- Sr-Mg-La compound SrMg₄La₅ in P4/mmm, calcium atom occupying a lanthanum lattice site (8-fold site), 1/20 substitution: HSE06 substitution energy E_sub 0.13 eV
- Pd-Au-Al compound PdAuAl₄, slab model of the (101) surface, approx. thickness: 14 Å, orientation: {111} (parent cubic basis), substitution: Ga for outermost Al: PBEsol (remark: doubtful) near-Fermi-level density of states (DOS, window half-width ≈ 0.2 eV) 0.437 states/eV per atom